Simulation summary

When outward diffusion of O at the stepped Rh(211) surface (the most weakly bound atom of an adsorbed layer of 9.9 O atoms/nm² (7 per cell), with the others left on the surface, from its most stable site up to 2.15 Å deep to that on the surface) is calculated with rev-vdW-DF2 + harmonic transition-state theory (remark: not checked against measurements; metastable, as a structure with another adatom moved lies lower; rough, as the saddle is mainly a motion of other atoms; the saddle leads to a state with another adatom moved; almost no barrier, so only a formal rate), the log₁₀(k/s⁻¹) at 200 °C is 13.0, the log₁₀(k/s⁻¹) at 300 °C is 13.1 and the log₁₀(k/s⁻¹) at 400 °C is 13.1. We ran ωB97X-D3(BJ) on the post-reaction complex for the gas-phase ligand metathesis ReCl5 + Zn(C2H5)2 → Re(C2H5)Cl4 + Zn(C2H5)Cl (triplet) and found that its interatomic distance R(Re-Cl) for the bond cleaved during the reaction is 2.47 angstrom, its MBO(Re–Cl) for the bond broken during the reaction is 0.62, its interatomic distance R(Zn-C) for the bond cleaved during the reaction is 4.19 angstrom, its MBO(Zn–C) for the bond broken during the reaction is 0.00, its separation of the rhenium and carbon atoms between which the reaction forms a bond is 2.11 angstrom and its Re-C MBO (bond formed on reaction) is 0.92. When the reaction H* + H* → H2(g) (recombinative desorption) at two bonded surface atoms (In-H and N-H) on otherwise uncovered (10-10) surface of GaN (1.32 nm² cell) is calculated with rev-vdW-DF2//r2SCAN+rVV10 (remark: not checked against measurements), the energy change of reaction, final state = separated products is 2.05 eV. We ran r²SCAN on La diffusion by exchange with a vacancy in RuAl [Pm-3m, no. 221] (starting from La on Ru's site and a vacancy of Ru, whose lowest pair has La moved to Al's site) (remark: not checked against measurements; the host rearranges differently round the pair and the lone vacancy) and found that its solute–vacancy binding enthalpy at 0 K (positive when the pair is bound) is 0.95 eV. We ran r2SCAN+rVV10 on Pd_4 on TiN(111):F, with F in all sites of the next N layer (lowest heaped or upright form) (remark: an idealized termination) and found that its d_min(Pd-Pd) in the cluster is 2.53 angstrom, its shortest adsorbate–F(surface) distance is 2.46 angstrom, its cluster net charge from Bader analysis is 0.29 e, its net spin magnetisation of the cluster by Hirshfeld partitioning is 2.1 Bohr magnetons and its cluster/support interaction energy with the isolated cluster kept at its adsorbed geometry (positive for attraction) is 0.89 eV. We ran B2GP-PLYP-D3(BJ)//ωB97X-D3(BJ) on the gas-phase dissociative electron attachment e⁻ + Nb(O)HEt2 → Nb(O)Et2⁻ (rearranged) + H (remark: not checked against measurements; a ground state's spin is unsure) and found that its thermochemical threshold at 0 K is 2.31 eV. When the reaction Ta-O + HCl → Ta-Cl + H-O of one molecule with one Ta-O bond in Ta2O5 in non-crystalline form (at one 1.87 Å bond picked as typical, with the attacked Ta bonded to 6 O, and the leaving O to 2 Ta at an angle of 135° to the bond) is calculated with r2SCAN+rVV10 (remark: this method missed its lab check on reaction energies; a learned potential made the glass; other bonds change too; the search is unsure in glasses with a metal; the molecule splits at another bond first; the attacked bond doesn't fully break), the Gibbs free energy of reaction at 25 °C with each gas at 1 bar is 1.62 eV, the Gibbs free energy of reaction at 400 °C with each gas at 1 bar is 2.25 eV and the Gibbs free energy of reaction at 900 °C with each gas at 1 bar is 3.06 eV. When a B atom (in B2H6; bonded to 4 H, and to La of the surface) of reacted B2H6 (rearranged) on bare h-La2O3(0001) (coverage 0.83 per nm²) is calculated with HSE06 ΔSCF on r2SCAN+rVV10 geometries (remark: not checked against measurements; other products may be lower; a little less sure, as it converged slowly), the B 1s CLS vs. the B site with 4 H and one B as bonded neighbors in gas-phase B2H6 is -3.86 eV. We ran r2SCAN+rVV10 on the reaction Si-O + H2 → Si-H + H-O of one molecule with one Si-O bond in low-density amorphous form of SiO2 (at one 1.61 Å bond picked as typical, with the attacked Si bonded to 4 O, and the leaving O to 2 Si at an angle of 125° to the bond, at the transition state) (remark: the glass is a bond-switching model; leaves out any barrier to the bond's final parting) and found that its ν_imag (rest of the glass frozen) is 1057 cm⁻¹, its r(Si_attacked–O_leaving) is 1.77 angstrom, its d(Si–H) between the attacked atom and the attacking atom from the molecule is 1.63 angstrom, its r(attacking H···transferred H) is 1.18 angstrom and its d(O_leaving–H_transferred) is 1.13 angstrom. We ran rev-vdW-DF2 on the reaction AlH2I* → AlHI* + H* on Al-terminated Ni2Al3(10-11) and found that its aluminum-hydrogen distance in the activated complex (bond being broken) is 2.91 angstrom, its TS imaginary mode frequency with a frozen slab (absolute value) is 374 cm⁻¹, its Bader charge on the adsorbate in the transition state (net) is -1.43 e and its ΔE_ZPE‡ for the forward reaction is -0.04 eV. We ran r²SCAN on an In atom (bonded to 5 O; 3.91 Å from the defect) at an O vacancy with one H 2.0 Å away (charge -1; as H on metal; the missing O was bonded to 1 In and 3 Zn; the metals nearest to the vacant site are In at 1.6 Å, Zn at 1.9 Å, Zn at 2.1 Å, Zn at 2.6 Å and Zn at 3.3 Å) in amorphous InZnO_x (In/Zn = 1/1) (remark: not checked against measurements; a learned potential made the glass; it may ionize in a larger cell; metals trap two of the electrons, and in HSE06 such forms are almost never as stable as charge +1; without the cell's charged background, about 0.2 eV higher per unit of positive charge; with the core hole its sign may differ) and found that its initial-state In 1s core-level binding energy shift relative to the In average in the defect-free film is -0.23 eV and its In 1s BE shift (initial state only, same atom, defective minus pristine) is -0.22 eV. We ran HSE06 ΔSCF on r2SCAN+rVV10 geometries on a surface As atom (bonded to 3 In, and to Ti of the adsorbate; 0.4 Å below the adsorbate-free surface's top heavy atom) beside the adsorbed product of the step TiCl4 → TiCl3* + Cl* on bare InAs(110) (coverage 0.64 per nm²) (remark: its lab check passed, but had no case like this; its calibration, in a metal, may not carry over; the product may have lower forms) and found that its E_B(As 3d5/2) (adsorbate-free surface E_vac = 0, calibrated to one experimental line) is 45.75 eV. When a Ga atom (bonded to 4 O; 3.55 Å from the defect) at interstitial H (charge +1; as a hydroxyl; nearest metals Ga at 2.3 Å, In at 2.6 Å, Ga at 2.7 Å, In at 2.9 Å and In at 2.9 Å) in amorphous In-Ga oxide (In:Ga = 1:5) is calculated with r²SCAN (remark: not checked against measurements; a learned potential made the glass; without the cell's charged background, about 0.2 eV higher per unit of positive charge; with the core hole its sign may differ), the initial-state Ga 1s core-level binding energy shift relative to the Ga average in the defect-free film is 0.07 eV and the Ga 1s BE shift (initial state only, same atom, defective minus pristine) is 0.07 eV. We ran HSE06 ΔSCF on r2SCAN geometries on the O atom (of those within 4 Å) whose 1s level changes most at interstitial H (charge -1) in amorphous In-Ga-Zn oxide (In:Ga:Zn = 5:1:3) (remark: not checked against measurements; a learned potential made the glass; without the cell's charged background, about 0.2 eV higher per unit of positive charge; some sites include a lasting rearrangement of the glass; most sites probably have a lower form) and found that its O 1s XPS binding-energy shift from the element's average in the defect-free film (mean over the 3 sites with a bonding environment of 1 In, 1 Ga and 2 Zn) is -0.01 eV. When Pt diffusion by exchange with a vacancy in IrAl [Pm-3m, no. 221] (on Ir's site, paired with a vacancy of Ir) is calculated with optB86b-vdW on r2SCAN geometries (remark: not checked against measurements; an upper bound; activation energies built on it missed their lab check), the migration barrier in all three dimensions is 4.43 eV and the E_saddle,max (solute hops) − E_min (solute–vacancy pair) is 3.36 eV. When interstitial Ar in 3R-MoS2 [R3m] (with the pure elements as reservoirs) is calculated with HSE06 (remark: a lower state may be missing; not checked against measurements), the defect formation energy with E_F halfway between the VBM and CBM is 4.41 eV, the q minimizing the formation energy E_f(q) at E_F = E_g/2 above the VBM is 0.00 e and the defect formation energy at the valence band maximum (q = 0) is 4.41 eV.